Calculated properties

At the PBE+D3(BJ) level, tetragonal Sr4P2O (I4/mmm) (same cell size and shape as Sr4As2O) shows a computed lowest direct band-gap energy E_dir of 1.365 eV. According to MACE-MPA-0 (machine-learned potential), Ca3SiSe (P3m1) has a mean atomic volume of 29 Å³ per atom. At the r2SCAN meta-GGA level, cubic Laves phase TaV2 (same cell size and shape as HfV2) shows a computed bandgap of 0.0 eV. Measurements on unstrained TaV2 (C-15, Fd-3m) find a band gap of 0 eV (a metal, no gap). At the DFT-LDA level, Ruddlesden-Popper strontium orthotitanate (I4/mmm) (-0.75% (100) biaxial strain) shows a computed lowest direct band-gap energy E_dir of 2.111 eV. At the HSE06 hybrid DFT level, 8H-silicon carbide (P63mc) shows a computed lowest direct band-gap energy E_dir of 3.865 eV. Experiment gives SiC (cubic, F-43m) a smallest direct gap of 6.0 eV (300 K). At the PET-OMAD-S (machine-learned potential) level, Sc3InAl2N6 (Cm) (remark: without LO-TO splitting) shows a top zone-centre optical mode of 709 1/cm. At the DFT (PBEsol) level, tetragonal Mn2PtNi5 (P4/mmm) shows a density of states within about 0.2 eV of the Fermi energy of 1.027 states/eV per atom, a degree of spin polarisation around E_F of 11.92 % and a highest spin moment of any atom of 3.172 Bohr magnetons. According to DFT (PBE), tetragonal YTaO4 (yttrium tantalate) (P-4m2) (remark: doubtful) has a m_e* of 0.67 m₀.